the Zn(C2H5)2* fragmentation step giving Zn(C2H5)* + C2H5* on an Mo(110) slab was studied in optB88-vdW//rev-vdW-DF2 (remark: the same calculation in rev-vdW-DF2 missed its lab check; the saddle has no imaginary mode on a rigid slab; it probably has a faster way to split), where its activation barrier from the adsorbed reactant equals 0.01 eV and its energy of the transition state relative to the gas-phase reactant equals -1.70 eV.

Within optB88-vdW//rev-vdW-DF2, bond scission in MoO(NH)Cl2* to give MoOCl2* and NH* on a β-Mo2N(001) slab terminated by Mo and N atoms (remark: the same calculation in rev-vdW-DF2 missed its lab check) is found to have an activation barrier from the adsorbed reactant of 1.35 eV.

the reaction Al(N(CH3)2)Br2* → AlBr2* + N(CH3)2* on Al/Sc-terminated Al3Sc(111) was studied in RPBE//rev-vdW-DF2, where its activation barrier from the adsorbed reactant equals 0.88 eV and its energy of the transition state relative to the gas-phase reactant equals 0.08 eV.

Within rev-vdW-DF2, the surface reaction Hf(N(CH3)2)2(ads) → Hf(N(CH3)2)(ads) + N(CH3)2(ads) on HfN(100) with Hf/N termination (remark: this method missed its lab check; the program warned about an electronic state) is found to have an activation barrier from the adsorbed reactant of 1.51 eV.